Pd4Zn2SnGe [P4/mmm], Li-for-Zn substitution (LiZn) (8-fold site), 1 out of 8 | HSE06 | substitution energy -0.77 eV